Calculated properties

When Hf$_3$S$_2$SeTe$_3$ [R3] is calculated with rev-vdW-DF2, the ΔE$_f$ is -1.20 eV per atom.
When MgFePdPt [Pmmm] is calculated with GGA-PBEsol, the ΔE$_f$ is -0.38 eV per atom.
We ran RPA@r2SCAN on HfAg [P4/nmm] (remark: doubtful: it includes the strain energy of another functional's geometry) and found that its ΔE$_f$ is -0.09 eV per atom.
We ran r²SCAN on GaAl$_3$PSb$_3$ [R3m] and found that its ΔE$_f$ is -0.26 eV per atom.
We ran PET-OMat-S (machine-learned potential) on Mn$_2$Ni$_2$Al$_7$ [C2/m] and found that its ΔE$_f$ is -0.39 eV per atom.
We ran r2SCAN+D3(BJ) on Nb$_2$ReTe$_6$ [C2/m] and found that its ΔE$_f$ is -0.34 eV per atom.
When Co$_2$PtNi$_3$ [P3m1] is calculated with GGA-PBEsol, the ΔE$_f$ is 0.06 eV per atom.
We ran r²SCAN on FeSbO$_4$ [I4$_1$md] and found that its ΔE$_f$ is -1.61 eV per atom.
When Hf$_5$C$_4$P [Immm] is calculated with BLYP (remark: doubtful: it includes the strain energy of another functional's geometry), the ΔE$_f$ is -1.00 eV per atom.
We ran GGA-PBEsol on Ga2Al4As3N3 [P3m1] and found that its ΔE$_f$ is -0.46 eV per atom.
When TaW2Al6 [C222] is calculated with PET-MAD-S 1.6 (machine-learned potential), the ΔE$_f$ is -0.07 eV per atom.
We ran LDA on Sc3RhPd2Ga3 [P-62m] (remark: doubtful: it includes the strain energy of another functional's geometry) and found that its ΔE$_f$ is -0.90 eV per atom.
We ran MACE-MPA-0 (machine-learned potential) on Ru5Pt4Mn [P4/mmm] (remark: not the ground state) and found that its ΔE$_f$ is 0.05 eV per atom.
When Hf6TlGaN [F-43m] is calculated with LAK (remark: doubtful: it includes the strain energy of another functional's geometry), the ΔE$_f$ is -0.35 eV per atom.
We ran LDA on BaBi$_2$Sc$_2$S$_7$ [R32] (remark: doubtful: it includes the strain energy of another functional's geometry) and found that its ΔE$_f$ is -1.16 eV per atom.
We ran MACE-MPA-0 (machine-learned potential) on Na$_2$LiCoH$_6$ [P$\bar{3}$m1] and found that its ΔE$_f$ is -0.33 eV per atom.